{"compound": "Pd2P2O7", "space_group": "C2/m", "method": "r2SCAN meta-GGA", "gap slope with pressure [meV/GPa]": 3.4, "computed gap slope with log volume [eV]": -0.15, "computed least direct gap slope with log volume [eV]": 0.01, "hydrostatic bulk modulus [GPa]": 45.1}
{"compound": "HgGeSe", "space_group": "C2/m", "method": "r2SCAN+rVV10", "states at the Fermi level per eV per atom of its element (Hg 5d)": 0.002, "states at the Fermi level per eV per atom of its element (Ge 4s)": 0.031, "states at the Fermi level per eV per atom of its element (Ge 4p)": 0.10, "states at the Fermi level per eV per atom of its element (Se 4p)": 0.061}
{"compound": "manganese titanium selenide MnTi4Se8", "space_group": "C2/m", "method": "r2SCAN meta-GGA", "remark": "metallic, and in good metals electrons carry most of the heat", "bulk over shear modulus": 1.38, "longitudinal sound speed [km/s]": 4.16, "transverse sound speed [km/s]": 2.53, "mean sound speed [km/s]": 2.79, "Debye temperature [K]": 299, "minimum lattice thermal conductivity [W/(m K)]": 0.66}
{"compound": "TaCo4Pd intermetallic", "space_group": "F-43m", "method": "r2SCAN meta-GGA", "magnetisation [T]": 0.98, "spin polarisation at Fermi level [%]": -51}
{"compound": "thallium beryllium plutonium fluoride TlBe2PuF8", "space_group": "P-1", "method": "r2SCAN+U", "energy above hull [meV/atom]": 67, "density [g/cm³]": 5.84}
{"compound": "iron nickel arsenide FeNiAs6", "space_group": "C2/m", "method": "HSE06 hybrid DFT", "computed band gap [eV]": 0.00}
{"compound": "Y5Sb4Te", "space_group": "Immm", "method": "r2SCAN+rVV10", "volume [Å³/atom]": 29.4}
{"compound": "lutetium nickel phosphide LuNiP", "space_group": "P63/mmc", "method": "r2SCAN meta-GGA", "elastic constant (C11) [GPa]": 271, "elastic constant (C12) [GPa]": 119, "elastic constant (C13) [GPa]": 91.4, "elastic constant (C33) [GPa]": 163, "elastic constant (C44) [GPa]": 76.7}
{"compound": "cesium lithium barium bromide Cs2Li2BaBr6", "space_group": "C2/m", "method": "r2SCAN+rVV10", "electron density of states mass [m_e]": 0.42, "effective density of conduction states at 300 K [per cm³]": 6.8e+18, "distance to the next conduction band [eV]": 0.67, "hole mass [m_e]": 3.1, "hole density of states mass [m_e]": 6.0, "effective density of valence states at 300 K [per cm³]": 3.7e+20}
{"compound": "Ce2Fe2O3S2", "space_group": "I4/mmm", "method": "r2SCAN meta-GGA", "states at the Fermi level per eV per atom of its element (Ce 5d)": 0.039, "states at the Fermi level per eV per atom of its element (Ce 4f)": 2.59, "states at the Fermi level per eV per atom of its element (Fe 3d)": 0.29, "states at the Fermi level per eV per atom of its element (O 2p)": 0.025, "states at the Fermi level per eV per atom of its element (S 3p)": 0.032}
{"compound": "NiIr", "space_group": "Pmma", "method": "r2SCAN meta-GGA", "states at the Fermi level per eV per atom of its element (Ni 3d)": 1.01, "states at the Fermi level per eV per atom of its element (Ir 5d)": 1.25}
{"compound": "Ag2TiTeO6", "space_group": "R3", "method": "r2SCAN meta-GGA", "gap slope with pressure [meV/GPa]": -14.2, "computed gap slope with log volume [eV]": 1.48, "computed least direct gap slope with log volume [eV]": 1.57, "hydrostatic bulk modulus [GPa]": 104}